First-principles data

titanium disilicide [No. 70], suspended (010)-oriented film, 0.62 nm in thickness,, a the smallest lattice constant and c the largest, thickness 9 atomic layers, Si outermost on each face with the cut 0.72 Å above the next Ti layer, ordered one-sided adsorption of 4.9 H atoms per square nanometer on top by r2SCAN meta-GGA -> height of H above the film's highest atom 0.69 Å, shortest distance from adsorbed H to Si 1.62 Å, shortest distance from adsorbed H to Ti 1.92 Å